formula, space group, method, calculated band gap Eg [eV]
tetragonal SrMnSi4O10, P4/ncc, HSE06, 3.7
monoclinic Sc6P2N, P21/c, r2SCAN, 0.0